Calculated properties

hexagonal BaPd6Ge4 in P-6m2, No. 187, Sn atom occupying a Ge lattice site (9-fold site), 1 in 12 by SG4 (remark: doubtful: it includes the strain energy of another functional's geometry) → substitution energy 0.13 eV
monoclinic Mn3Co7Pt2 in Pm, No. 6, Fe atom occupying a Co lattice site (site 2 of 4), 1 in 14 by DFT-PBEsol (remark: doubtful) → substitution energy -0.18 eV
trigonal silver fulminate (AgNCO) in R-3, Cu substituting for Ag, 1 in 6 by DFT (r2SCAN) → substitution energy -0.25 eV
tetragonal Ca3Mg4Sc in P4/mmm, No. 123, Ba atom occupying a Ca lattice site (next to 5 Ca, 8 Mg and 1 Sc), 1 in 12 by PET-OMat-S (machine-learned potential) → substitution energy 0.28 eV
geikielite (MgTiO3) in R-3, Ru substituting for Mg, 1 in 8 by SevenNet-0+D3(BJ) (machine-learned potential) → substitution energy 5.91 eV
antiperovskite Ca3SnO in Pm-3m, Se substituting for O, 1 in 7 by r²SCAN+D3(BJ) → substitution energy 3.98 eV
tetragonal Sr2Pd4P3Sb in P-4m2, No. 115, Sn atom occupying a Sb lattice site, 1 in 4 by rMS-RPBEl (remark: doubtful: it includes the strain energy of another functional's geometry) → substitution energy 0.10 eV
wolframite-type MgWO4, Lu atom occupying a W lattice site, 1 in 8 by r²SCAN+rVV10 → substitution energy 4.22 eV